First-principles data

Calculations on the (0001) surface of Sc3Zr (space group P63/mmc) (10.1 Å film) with r2SCAN yield a calculated bandgap of 0.00 eV.